First-principles data

LDA predicts that a neutral potassium vacancy in K₂ZnPo₂ (space group Ibam) (30-atom cell, μi = μi(pure element)) (remark: doubtful: it includes the strain energy of another functional's geometry) has a ΔEf of 2.7 eV. PBEsol gives the (110) surface of SnSi2Ge3 (space group Cmc21) (7.9 Å film, hydrogen-capped) an electron affinity (EA) of 3.3 eV. r2SCAN+SOC gives TaW₄Ge₂Si₈ (space group I4/mmm) a mean density of states in a window of roughly ±0.4 eV centred on EF of 0.170 states/eV per atom. PBEsol predicts that Co₁₂Ni₃Pd (space group P-6m2) has a calculated density of 9.621 g/cm^3, a mean NN distance of 2.434 Å, a lattice parameter a of 4.958 Å, a cell length c of 8.024 Å, an average distance from Ni to its 12 nearest neighbors of 2.486 Å and an average distance from Pd to its 12 nearest neighbors of 2.502 Å. r2SCAN gives the (11-20) facet of Zr₂NiP₂ (space group P6₃/mmc) (7.5 Å thick film) a work function Φ of 3.9 eV. HSE06 gives GaAl₂PSb₂ (space group Imm2) a ΔHf of -0.4 eV/atom. HSE06 gives Cd substituting for Ga in ZnGa2SiAs4 (space group I-42m) (1 in 10) (remark: doubtful: it includes the strain energy of another functional's geometry) a ΔE_sub of 1.6 eV. PBEsol gives the (110) facet of Y₂IrNi (space group Fm-3m) (7.1 Å thick film) a mean density of states in a window of roughly ±0.2 eV centred on EF of 0.673 states/eV per atom. PBEsol predicts that a neutral Sn vacancy (site 2 of 2) in SnGe5 (space group Cm) (36-atom cell, Ge-rich) has a ΔEf of 2.2 eV. HSE06 predicts that Ga₄AlP₂As₃ (space group P1) has a calculated largest spacing between adjacent energy levels near the Fermi level of 2.066 eV and a calculated gap between the highest occupied and lowest unoccupied levels of 2.066 eV. PBEsol gives Cu₃Nb₂O₈ (space group P-1) (remark: not the ground state; doubtful) a mean density of states in a window of roughly ±0.4 eV centred on EF of 0.296 states/eV per atom. optB88-vdW predicts that a copper dopant on a tellurium site (site 4 of 5) in In₇Te₁₀ (space group R32) (1 in every 20 substituted) (remark: doubtful: it includes the strain energy of another functional's geometry) has a ΔE_sub of 2.3 eV.